First-principles data

bond scission of adsorbed CHCHCHCHCHO that gives CHCHCHCCHO* and H* on iridium (111) | harmonic transition-state theory on r2SCAN+rVV10//rev-vdW-DF2 (remark: the same calculation in rev-vdW-DF2 missed its lab check on barriers) | log10 of the forward rate constant in s⁻¹ (200 °C): 10.1 | log10 of the forward rate constant in s⁻¹ (300 °C): 10.7 | log10 of the forward rate constant in s⁻¹ (400 °C): 11.2 | log10 of the backward rate constant in s⁻¹ (300 °C, per site at unit coverages): 6.8
dissociation of adsorbed MoCl5 into adsorbed MoCl4 and Cl on Mo/N-terminated β-Mo2N(001) | harmonic transition-state theory on RPBE//rev-vdW-DF2 (remark: it probably has a faster way to split) | log10 of the forward rate constant in s⁻¹ (200 °C): 9.1 | log10 of the forward rate constant in s⁻¹ (300 °C): 9.8 | log10 of the forward rate constant in s⁻¹ (400 °C): 10.2 | log10 of the backward rate constant in s⁻¹ (300 °C, per site at unit coverages): 2.3 | log10 of the reaction probability per collision from the gas (300 °C): 0.0
AlH(CH3)2Cl dissociation into AlH(CH3)Cl and CH3 on the Al-terminated (110) surface of γ-TiAl | harmonic transition-state theory on optB88-vdW//rev-vdW-DF2 (remark: the same calculation in rev-vdW-DF2 missed its lab check on barriers; a bond is so stretched that an adsorbate may be little more than its pieces; a lower path, on which other bonds change too, may exist; further bonds break past the saddle) | log10 of the forward rate constant in s⁻¹ (200 °C): 9.8 | log10 of the forward rate constant in s⁻¹ (300 °C): 10.4 | log10 of the forward rate constant in s⁻¹ (400 °C): 10.7
the reaction CH3OH* → CH3O* + H* on Ru(0001) precovered with 1.3 PhEt per nm², 1.59 nm² cell, PhEt: ethylbenzene | harmonic transition-state theory on RPBE//rev-vdW-DF2 | log10 of the forward rate constant in s⁻¹ (200 °C): 7.0 | log10 of the forward rate constant in s⁻¹ (300 °C): 8.0 | log10 of the forward rate constant in s⁻¹ (400 °C): 8.7 | log10 of the backward rate constant in s⁻¹ (300 °C, per site at unit coverages): 4.1